r2SCAN meta-GGA predicts that Sc2CrNbN4 [P63/mmc] has a calculated density of 5.81 g/cm^3, a formation energy with respect to competing phases of -11 meV atom⁻¹, a cohesion energy of 6.35 eV/atom and a total density of states (TDOS) at EF of 0.01 per eV per atom.
DFT (PBE) predicts that RbAu4In6 [#187] has a calculated density of 9.56 g/cm^3, a formation energy with respect to competing phases of -8 meV atom⁻¹, a cohesion energy of 2.71 eV/atom and a total density of states (TDOS) at EF of 0.36 per eV per atom.